DFT results

r2SCAN gives N on C's site with added H near the interface of nitrided SiO2 on the polar faces of 4H-SiC (Si-face 4H-SiC(0001)/nitrided SiO₂ interface 1, 3.8 Å on the 4H-SiC side) (remark: one site in one model; not checked against measurements) a passivation reaction energy referenced to H₂ molecules, with the Fermi level at midgap of 4H-SiC (negative = exothermic) of 1.65 eV.